Relaxed structures from a DFT study of Sb on As's site at the As core of the perfect 60° dislocation in GaAs (F-43m)

They can include metastable forms and reference structures, such as a clean host or a free molecule. Learned potentials proposed many of the starting structures, and made any amorphous part.

The defect in the dipole's cell (As287Ga288Sb, charge +1), relaxed in r2SCAN:
576
Lattice="18.9511 -19.7375 -0.8986 22.6495 19.7375 0.508 0 0 16.0337" pbc="T T T"
As 24.824 -0.432 -0.226
As 23.015 -3.706 0.012
Ga 18.337 -2.877 -0.005
Ga 25.323 -2.869 0.015
Ga 23.183 -6.169 0.141
As 16.099 -3.752 0.081
As 20.641 -16.859 0.21
Ga 23.02 -16.02 0.206
As 23.189 -13.555 0.237
As 25.608 -10.272 0.232
Ga 20.931 -9.451 0.222
As 20.876 -6.99 0.162
As 27.959 -6.92 0.207
Ga 16.27 -6.193 0.221
As 30.337 -3.435 0.19
Ga 16.12 -16.036 0.267
As 16.277 -13.582 0.328
Ga 25.553 -12.764 0.252
Ga 18.581 -12.74 0.266
As 18.626 -10.284 0.267
Ga 27.955 -9.439 0.272
Ga 30.301 -5.992 0.274
Ga 14.072 -9.481 0.385
As 14.014 -7.059 0.388
Ga 11.643 -3.013 0.412
As 11.128 -0.639 0.372
As 11.789 -10.292 0.512
Ga 32.875 -2.74 0.495
Ga 9.478 -6.373 0.62
As 7.164 -7.052 0.724
As 9.472 -3.993 0.747
As 40.422 -0.436 0.664
As 33.5 -0.319 0.74
Ga 35.91 0.443 0.694
As 36.459 2.866 0.839
Ga 5.153 -2.879 0.873
Ga 8.072 0.194 1.047
Ga 1.191 0.443 1.047
Ga 32.14 3.969 1.009
Ga 34.447 7.041 0.961
As 5.656 -0.466 1.069
Sb 8.863 2.724 1.135
As 29.904 3.11 1.147
As 32.133 6.357 1.063
Ga 27.565 7.075 1.242
Ga 29.817 10.279 1.164
Ga 11.49 3.49 1.28
As 11.343 6.027 1.255
Ga 13.668 6.946 1.33
As 13.667 9.46 1.277
As 27.524 9.494 1.258
Ga 25.327 13.58 1.339
Ga 25.45 3.742 1.416
As 18.409 6.153 1.411
As 25.316 6.187 1.355
Ga 20.714 6.982 1.406
As 20.67 9.443 1.378
Ga 16.01 10.28 1.351
Ga 22.973 10.278 1.352
As 23.025 12.735 1.381
As 16.067 12.766 1.356
Ga 18.426 13.559 1.397
As 25.491 16.031 1.42
As 14.449 -0.541 1.542
As 16.264 2.838 1.468
As 23.215 2.86 1.509
Ga 18.564 3.688 1.496
As 18.621 16.023 1.459
Ga 20.994 16.864 1.466
Ga 16.679 0.39 1.669
Ga 23.623 0.421 1.735
As 21.365 -0.438 1.752
As 28.274 -0.358 1.776
As 19.519 -3.714 2.022
Ga 21.797 -2.879 1.985
As 26.605 -3.656 2.064
Ga 14.933 -2.926 2.067
Ga 28.95 -2.771 2.123
Ga 30.269 0.902 2.067
Ga 19.532 -16.022 2.222
Ga 22.041 -12.732 2.243
As 22.095 -10.266 2.23
Ga 24.425 -9.449 2.225
As 17.423 -7.012 2.226
As 24.39 -6.973 2.161
Ga 19.701 -6.169 2.157
Ga 26.718 -6.136 2.187
As 17.196 -16.884 2.259
As 19.711 -13.563 2.264
Ga 15.183 -12.73 2.345
As 29.121 -10.316 2.296
Ga 17.487 -9.459 2.275
As 31.477 -6.885 2.309
As 15.202 -10.295 2.375
Ga 12.873 -6.266 2.409
As 12.75 -3.854 2.393
Ga 10.643 -9.526 2.538
Ga 33.855 -6.122 2.455
As 34.014 -3.637 2.507
As 10.617 -7.129 2.597
Ga 36.449 -2.863 2.57
As 36.967 -0.432 2.688
Ga 39.347 0.42 2.677
Ga 6.074 -6.215 2.753
Ga 8.46 -3.123 2.805
Ga 32.57 0.729 2.787
As 6.153 -3.786 2.856
Ga 35.462 3.788 2.861
As 35.542 6.209 2.945
As 2.261 -0.414 3.048
As 33.172 3.084 2.982
As 9.034 -0.762 3.101
Ga 4.637 0.438 3.085
As 5.177 2.869 3.123
Ga 30.999 7.114 3.089
As 30.967 9.515 3.147
Ga 7.601 3.66 3.228
Ga 28.764 3.904 3.168
As 7.752 6.139 3.18
As 28.72 6.311 3.229
Ga 10.145 6.892 3.239
As 12.712 2.711 3.336
As 24.113 9.455 3.349
Ga 12.49 10.322 3.261
Ga 26.395 10.302 3.279
As 26.425 12.737 3.328
Ga 13.156 0.234 3.428
As 26.601 2.913 3.427
Ga 15.018 3.642 3.441
As 14.888 6.128 3.358
As 21.885 6.159 3.415
Ga 17.213 6.97 3.402
Ga 24.164 7.006 3.364
As 17.183 9.447 3.364
Ga 19.511 10.265 3.382
As 19.573 12.731 3.4
Ga 21.9 13.564 3.395
Ga 24.429 16.889 3.441
As 19.772 2.859 3.526
Ga 22.046 3.703 3.497
As 22.095 16.023 3.461
As 17.9 -0.443 3.721
Ga 20.162 0.412 3.716
Ga 27.046 0.497 3.728
As 24.824 -0.432 3.782
As 23.015 -3.705 4.02
Ga 18.337 -2.877 4.003
Ga 25.323 -2.869 4.024
Ga 23.183 -6.169 4.149
As 16.099 -3.752 4.09
As 20.628 -16.859 4.225
Ga 23.002 -16.022 4.225
As 23.188 -13.554 4.248
As 25.605 -10.258 4.246
Ga 20.93 -9.45 4.231
As 20.875 -6.989 4.17
As 27.96 -6.918 4.216
Ga 16.27 -6.192 4.229
As 30.337 -3.434 4.199
Ga 16.119 -16.036 4.275
As 16.277 -13.582 4.336
Ga 18.581 -12.74 4.274
Ga 25.549 -12.743 4.272
As 18.626 -10.284 4.275
Ga 27.956 -9.436 4.281
Ga 30.301 -5.991 4.282
Ga 14.072 -9.481 4.393
As 14.014 -7.058 4.396
Ga 11.648 -3.022 4.418
As 11.136 -0.65 4.375
As 11.789 -10.292 4.521
Ga 32.875 -2.74 4.504
Ga 9.481 -6.384 4.633
As 7.165 -7.054 4.734
As 40.419 -0.436 4.674
As 33.5 -0.319 4.748
Ga 35.91 0.443 4.702
As 9.48 -4.006 4.763
As 36.459 2.866 4.847
Ga 5.169 -2.859 4.884
Ga 32.14 3.969 5.017
Ga 34.447 7.041 4.969
As 5.705 -0.443 5.082
Ga 8.13 0.33 5.071
Ga 1.188 0.441 5.058
As 32.133 6.357 5.071
As 8.817 2.744 5.178
As 29.904 3.11 5.154
Ga 29.817 10.277 5.173
Ga 11.362 3.459 5.28
As 11.319 6.006 5.264
Ga 13.657 6.925 5.338
Ga 27.565 7.074 5.251
As 13.659 9.446 5.286
As 27.524 9.494 5.267
Ga 25.332 13.588 5.348
Ga 25.45 3.742 5.425
As 18.41 6.154 5.42
As 25.316 6.187 5.364
Ga 20.715 6.983 5.415
As 20.672 9.444 5.387
Ga 16.004 10.272 5.359
Ga 22.975 10.281 5.361
As 23.028 12.738 5.389
As 16.064 12.76 5.364
Ga 18.424 13.556 5.406
As 25.502 16.04 5.43
As 16.269 2.837 5.484
As 23.215 2.86 5.517
Ga 18.568 3.688 5.508
As 18.619 16.021 5.468
Ga 20.992 16.863 5.475
As 14.447 -0.541 5.553
Ga 16.679 0.387 5.679
Ga 23.623 0.421 5.744
As 21.365 -0.438 5.761
As 28.274 -0.358 5.784
As 19.519 -3.713 6.03
Ga 21.796 -2.878 5.993
As 26.605 -3.655 6.072
Ga 14.934 -2.925 6.076
Ga 28.95 -2.771 6.131
Ga 30.269 0.902 6.074
Ga 19.524 -16.02 6.234
As 22.093 -10.264 6.239
Ga 24.422 -9.443 6.238
As 17.423 -7.011 6.234
As 24.388 -6.969 6.172
Ga 19.701 -6.169 6.166
Ga 26.718 -6.135 6.196
As 17.191 -16.883 6.27
As 19.708 -13.562 6.273
Ga 22.038 -12.73 6.251
As 29.119 -10.317 6.304
Ga 17.486 -9.458 6.283
As 31.476 -6.887 6.317
Ga 15.183 -12.729 6.353
As 15.202 -10.295 6.383
Ga 12.874 -6.266 6.418
As 12.75 -3.854 6.404
Ga 10.645 -9.529 6.549
Ga 33.853 -6.123 6.464
As 34.013 -3.638 6.515
As 10.62 -7.133 6.61
Ga 36.448 -2.864 6.578
As 36.965 -0.433 6.697
Ga 39.345 0.42 6.686
Ga 6.076 -6.209 6.761
Ga 8.464 -3.098 6.798
Ga 32.57 0.729 6.796
As 6.161 -3.779 6.863
Ga 35.461 3.787 6.869
As 33.171 3.084 6.99
As 35.542 6.208 6.952
As 9.047 -0.73 7.097
As 2.266 -0.414 7.054
Ga 4.644 0.438 7.083
As 5.197 2.865 7.117
Ga 30.999 7.114 7.098
Ga 7.649 3.62 7.163
Ga 28.765 3.904 7.176
As 7.758 6.114 7.173
As 28.72 6.31 7.238
Ga 10.138 6.891 7.246
As 30.968 9.514 7.155
As 12.671 2.707 7.322
Ga 12.488 10.319 7.269
Ga 26.396 10.305 7.287
As 26.427 12.741 7.336
Ga 13.148 0.237 7.435
As 26.602 2.913 7.435
Ga 14.993 3.638 7.437
As 14.882 6.123 7.367
As 21.886 6.16 7.424
Ga 17.209 6.966 7.409
Ga 24.165 7.007 7.372
As 17.181 9.444 7.372
As 24.115 9.456 7.357
Ga 19.509 10.263 7.39
As 19.572 12.729 7.408
Ga 21.9 13.564 7.403
Ga 24.431 16.89 7.448
As 19.774 2.858 7.537
Ga 22.047 3.704 7.507
As 22.096 16.023 7.469
As 17.9 -0.444 7.731
Ga 20.162 0.411 7.725
Ga 27.046 0.497 7.736
As 24.825 -0.432 7.791
As 23.015 -3.702 8.029
Ga 18.338 -2.877 8.012
Ga 25.323 -2.869 8.032
As 16.1 -3.752 8.099
As 20.637 -16.859 8.227
Ga 23.017 -16.024 8.222
As 25.606 -10.27 8.248
Ga 20.928 -9.449 8.239
As 20.875 -6.988 8.179
As 27.959 -6.919 8.224
Ga 16.271 -6.193 8.238
Ga 23.181 -6.164 8.158
As 30.336 -3.436 8.207
Ga 16.114 -16.035 8.284
As 16.275 -13.581 8.345
As 23.188 -13.556 8.253
Ga 25.554 -12.761 8.269
Ga 18.578 -12.738 8.283
As 18.624 -10.282 8.284
Ga 27.954 -9.438 8.289
Ga 30.3 -5.993 8.29
Ga 14.073 -9.482 8.402
As 14.015 -7.059 8.405
Ga 11.645 -3.017 8.426
As 11.136 -0.643 8.394
As 11.791 -10.296 8.529
Ga 32.874 -2.74 8.512
Ga 9.478 -6.372 8.636
As 7.164 -7.052 8.741
As 40.422 -0.436 8.681
Ga 35.907 0.443 8.711
As 9.473 -3.99 8.761
As 33.499 -0.319 8.757
Ga 5.171 -2.857 8.891
As 36.455 2.866 8.856
Ga 32.14 3.968 9.026
Ga 34.448 7.037 8.978
As 5.706 -0.441 9.087
Ga 8.134 0.328 9.081
Ga 1.191 0.442 9.063
As 32.134 6.356 9.079
As 8.823 2.74 9.155
As 29.904 3.109 9.163
Ga 29.818 10.279 9.181
Ga 11.359 3.452 9.287
As 11.316 6.003 9.27
Ga 13.653 6.923 9.347
Ga 27.566 7.075 9.259
As 13.658 9.445 9.294
As 27.525 9.495 9.275
Ga 25.453 3.743 9.433
As 18.408 6.152 9.427
As 25.317 6.188 9.372
Ga 20.714 6.982 9.423
As 20.671 9.444 9.395
Ga 16.003 10.271 9.367
Ga 22.975 10.281 9.369
As 23.028 12.738 9.397
As 16.064 12.759 9.372
Ga 18.423 13.556 9.414
Ga 25.332 13.588 9.356
As 25.504 16.041 9.437
As 16.256 2.835 9.483
As 23.218 2.86 9.525
Ga 18.559 3.687 9.513
As 18.62 16.021 9.476
Ga 20.993 16.863 9.483
As 14.445 -0.541 9.561
Ga 16.677 0.387 9.687
As 21.366 -0.438 9.77
As 28.274 -0.358 9.792
Ga 23.624 0.421 9.752
As 19.519 -3.714 10.039
Ga 21.797 -2.879 10.003
As 26.605 -3.655 10.081
Ga 14.933 -2.925 10.084
Ga 28.95 -2.771 10.139
Ga 30.269 0.902 10.085
Ga 19.525 -16.021 10.235
As 22.093 -10.264 10.245
Ga 24.422 -9.442 10.237
As 17.423 -7.011 10.243
As 24.388 -6.968 10.176
Ga 19.701 -6.169 10.175
Ga 26.718 -6.135 10.203
As 17.191 -16.883 10.275
As 19.708 -13.562 10.279
Ga 22.038 -12.73 10.256
As 29.119 -10.317 10.312
Ga 17.486 -9.458 10.293
As 31.476 -6.887 10.326
Ga 15.182 -12.729 10.363
As 15.202 -10.295 10.393
Ga 12.874 -6.266 10.425
As 12.75 -3.853 10.411
Ga 33.853 -6.123 10.472
As 34.013 -3.638 10.523
Ga 10.644 -9.528 10.553
As 10.619 -7.132 10.609
Ga 36.448 -2.864 10.586
As 36.965 -0.433 10.704
Ga 39.345 0.42 10.692
Ga 6.076 -6.21 10.769
Ga 8.461 -3.097 10.805
Ga 32.57 0.729 10.805
As 6.159 -3.779 10.871
Ga 35.461 3.787 10.88
As 33.171 3.084 11
As 35.542 6.208 10.963
As 9.042 -0.73 11.111
As 2.265 -0.415 11.061
Ga 4.643 0.438 11.087
As 5.197 2.865 11.121
Ga 7.648 3.62 11.137
Ga 30.999 7.114 11.106
Ga 28.765 3.904 11.185
As 7.757 6.114 11.177
As 28.72 6.31 11.246
As 30.968 9.514 11.163
As 12.671 2.705 11.33
Ga 10.138 6.891 11.251
Ga 12.488 10.319 11.277
Ga 26.396 10.305 11.295
As 26.427 12.741 11.344
Ga 13.148 0.235 11.446
As 26.602 2.913 11.444
Ga 14.993 3.637 11.444
As 14.882 6.123 11.374
As 21.886 6.16 11.431
Ga 17.209 6.966 11.418
Ga 24.165 7.007 11.38
As 17.181 9.444 11.38
As 24.115 9.456 11.365
Ga 19.51 10.263 11.398
As 19.572 12.729 11.416
Ga 21.9 13.564 11.411
As 19.775 2.858 11.538
Ga 22.048 3.704 11.512
As 22.096 16.023 11.477
Ga 24.431 16.889 11.455
As 17.9 -0.444 11.738
Ga 20.162 0.411 11.732
Ga 27.046 0.497 11.745
As 24.825 -0.433 11.799
As 23.016 -3.706 12.037
Ga 18.337 -2.877 12.02
Ga 25.323 -2.87 12.041
As 16.098 -3.752 12.107
As 20.629 -16.859 12.23
Ga 23.003 -16.022 12.221
As 25.604 -10.257 12.25
Ga 20.93 -9.451 12.247
As 20.876 -6.989 12.187
As 27.959 -6.918 12.232
Ga 16.27 -6.192 12.246
Ga 23.183 -6.169 12.167
As 30.337 -3.434 12.215
Ga 16.119 -16.036 12.293
As 23.188 -13.554 12.258
Ga 18.581 -12.74 12.291
Ga 25.548 -12.741 12.265
As 18.626 -10.284 12.293
Ga 27.956 -9.436 12.296
Ga 30.301 -5.991 12.298
As 16.277 -13.582 12.353
Ga 14.072 -9.48 12.411
As 14.013 -7.057 12.414
Ga 11.646 -3.019 12.434
As 11.134 -0.646 12.403
As 11.788 -10.291 12.538
Ga 32.875 -2.74 12.52
Ga 9.48 -6.384 12.638
As 7.163 -7.054 12.749
As 40.419 -0.436 12.688
Ga 35.91 0.443 12.72
As 9.477 -4.005 12.757
As 33.5 -0.319 12.765
Ga 5.169 -2.861 12.9
As 36.459 2.866 12.865
Ga 32.14 3.969 13.034
Ga 34.447 7.041 12.987
As 5.701 -0.443 13.093
Ga 8.122 0.333 13.09
Ga 1.187 0.441 13.068
As 8.816 2.746 13.133
As 32.133 6.357 13.088
As 29.904 3.11 13.172
Ga 29.816 10.277 13.189
Ga 11.364 3.458 13.296
As 11.319 6.005 13.276
Ga 27.565 7.074 13.267
As 13.659 9.446 13.302
As 27.524 9.493 13.283
Ga 25.45 3.742 13.441
As 18.411 6.154 13.435
As 25.316 6.187 13.381
Ga 13.657 6.925 13.356
Ga 20.716 6.983 13.43
As 20.672 9.445 13.402
Ga 16.004 10.272 13.376
Ga 22.975 10.281 13.377
As 23.028 12.738 13.405
As 16.064 12.76 13.38
Ga 18.423 13.556 13.422
Ga 25.332 13.587 13.365
As 25.502 16.04 13.445
As 16.272 2.836 13.483
As 23.215 2.86 13.533
Ga 18.57 3.688 13.516
As 18.619 16.021 13.484
Ga 20.992 16.863 13.49
As 14.447 -0.54 13.57
Ga 16.679 0.388 13.695
As 21.365 -0.439 13.777
As 28.274 -0.358 13.801
Ga 23.623 0.421 13.76
As 19.519 -3.714 14.047
Ga 21.797 -2.879 14.011
As 26.605 -3.656 14.089
Ga 14.932 -2.925 14.092
Ga 28.95 -2.771 14.148
Ga 30.27 0.902 14.092
Ga 19.532 -16.022 14.247
As 24.39 -6.973 14.187
Ga 19.701 -6.169 14.183
Ga 26.718 -6.136 14.212
As 17.196 -16.884 14.285
As 19.71 -13.563 14.288
Ga 22.04 -12.732 14.264
As 22.095 -10.266 14.254
As 29.121 -10.315 14.32
Ga 17.487 -9.459 14.301
Ga 24.425 -9.449 14.251
As 17.423 -7.012 14.251
As 31.477 -6.884 14.334
Ga 15.183 -12.73 14.371
As 15.202 -10.295 14.401
Ga 12.872 -6.264 14.435
As 12.747 -3.851 14.422
Ga 33.855 -6.122 14.48
As 34.014 -3.637 14.532
Ga 10.643 -9.524 14.564
As 10.616 -7.127 14.622
Ga 36.449 -2.863 14.595
As 36.967 -0.432 14.713
Ga 39.347 0.42 14.702
Ga 6.074 -6.213 14.776
Ga 8.469 -3.125 14.8
Ga 32.57 0.729 14.813
As 6.16 -3.783 14.878
Ga 35.462 3.788 14.887
As 33.172 3.084 15.008
As 35.542 6.209 14.97
As 9.05 -0.767 15.091
As 2.259 -0.414 15.067
Ga 4.634 0.437 15.087
As 5.177 2.869 15.117
Ga 7.599 3.664 15.069
Ga 30.999 7.115 15.115
Ga 28.764 3.904 15.194
As 7.751 6.142 15.168
As 30.967 9.515 15.172
As 12.715 2.714 15.324
As 28.72 6.311 15.255
Ga 10.145 6.892 15.259
Ga 12.49 10.323 15.285
Ga 26.395 10.303 15.303
Ga 15.02 3.642 15.441
As 14.888 6.128 15.383
As 21.885 6.159 15.44
Ga 17.213 6.97 15.425
Ga 24.164 7.006 15.388
As 17.184 9.447 15.389
As 24.114 9.455 15.374
Ga 19.511 10.265 15.406
As 19.572 12.731 15.424
As 26.426 12.738 15.352
Ga 21.9 13.564 15.419
Ga 13.151 0.237 15.455
As 19.772 2.859 15.55
As 26.601 2.913 15.452
Ga 22.046 3.703 15.522
As 22.095 16.023 15.485
Ga 24.428 16.889 15.462
As 17.901 -0.443 15.746
Ga 20.162 0.412 15.741
Ga 27.046 0.497 15.753
